First-principles data

formula  space group  case  functional  remark  result
La₂ZnNiS₅  Cmc2₁  -  r2SCAN+rVV10  -  largest local moment 1.46 μB; spontaneous magnetization 0.00 T; energy gain of the FM state over the most stable alternative spin configuration -7 meV per magnetic atom
NaReSiO₆  P-1  -  r2SCAN meta-GGA  -  calculated min. direct gap 3.94 eV
Sr₅O₃  P4/nmm  -  r2SCAN meta-GGA  -  density 3.71 g cm⁻³; ΔE vs. competing phases 42 meV/atom; cohesive energy of the solid 4.38 eV/atom; density of states at the Fermi level 0.16 per eV per atom
HfW₂O₅  Cmcm  -  r2SCAN+U  -  magnetic moment per atom 0.00 μ_B/atom
Nb3MnP4  P-6m2  -  r2SCAN+rVV10  -  largest local moment 3.24 μB; spontaneous magnetization 0.00 T; abs(P(EF)) 0.00 %; energy gain of the FM state over the most stable alternative spin configuration -151.9 meV per magnetic atom
Ba₃WInP₄  P2₁2₁2₁  -  r2SCAN meta-GGA  -  V/N 30.8 A^3/atom
Ag₅Ge  P4/mmm  no spin  r2SCAN meta-GGA  -  ΔEf 0.10 eV/atom
FeSbO₄  I4₁md  transition: Néel  r2SCAN+U fit to orders  -  molecular-field Néel point (fit to ordered spin states) 337 K; Curie–Weiss temperature ΘCW from exchange parameters fitted to magnetic orderings -495 K; magnon bandwidth from energy mapping 37 meV; spin-wave velocity (total-energy mapping) 10.7 km/s
Al₂MoO₆  R3  -  r2SCAN meta-GGA  -  magnetic moment per atom 0.00 μ_B/atom
AlSn2Bi  Pmm2  -  r2SCAN+rVV10  -  V/N 33.7 A^3/atom
Cr4SeS5  C2  -  r2SCAN+rVV10  -  density 4.27 g cm⁻³; ΔE vs. competing phases 16 meV/atom; cohesive energy of the solid 4.31 eV/atom
Cs2KCr3H12  Pmna  -  r2SCAN meta-GGA  the magnetic order is undecided  magnetic moment per atom 0.17 μ_B/atom
W2RhZn  P4/mmm  -  r2SCAN meta-GGA  -  calculated band gap 0.00 eV
Hf₂Ti₃C₄  C2/m  (31-2) surface  r2SCAN meta-GGA  -  surface energy per unit area 1.88 J/m²
SiAs₂Se₅  C2/m  -  r2SCAN meta-GGA  -  V/N 26.9 A^3/atom
AuGaZrO₄  C2/c  -  r2SCAN meta-GGA  -  calculated min. direct gap 1.62 eV